First-principles data

crystal	case	theory	remark	energy relative to the polar phase [meV per 10-atom cell]
AgLaP2S6 monolayer with the CuInP2S6 prototype structure	paraelectric phase, fully relaxed	r2SCAN+rVV10	not checked against measurements	105.24
CuBiP2S6 monolayer with the CuInP2S6 prototype structure	in a form with the mobile ion in the middle plane, moved towards the other metal, on the polar form's lattice	r²SCAN	not checked against measurements	209.54
AgBiP2Se6 monolayer with the CuInP2S6 prototype structure	nonpolar reference, at the polar phase's lattice	r²SCAN	not checked against measurements; it has no polar well	0.02
CuGaP2Se6 monolayer with the CuInP2S6 prototype structure	in a form with the mobile ion in the middle plane, moved towards the other metal, on the polar form's lattice	r²SCAN	not checked against measurements	144.22